Calculated properties

[r²SCAN] Ba2SrTc2N6 in C2/m: energy of formation = -0.7 eV/atom
[r²SCAN] Ca2Ni3Cu4 in No. 69: nearest neighbours (Ni–Ni) = 2.41 Å, nearest neighbours (Cu–Cu) = 2.44 Å, nearest neighbours (Ca–Cu) = 2.84 Å